Calculated properties

| Formula | Space group | Theory | Elastic stiffness C44 [GPa] | Elastic stiffness C55 [GPa] | Elastic stiffness C66 [GPa] | Elastic stiffness C15 [GPa] | Elastic stiffness C25 [GPa] | Elastic stiffness C35 [GPa] |
|---|---|---|---|---|---|---|---|---|
| Ge2S4Si | P21/c | r²SCAN+rVV10 | 12.7 | 12.9 | 13.8 | -1.3 | 2.2 | -11.7 |